Simulation summary

* clean (100)-oriented TiN surface, F atom (bonded to Mo; 2.7 Å above the adsorbate-free surface's top heavy atom) of intact adsorbed MoF6, at a coverage of 0.86/nm²: r2SCAN+rVV10 F–Mo bond length 1.90 Å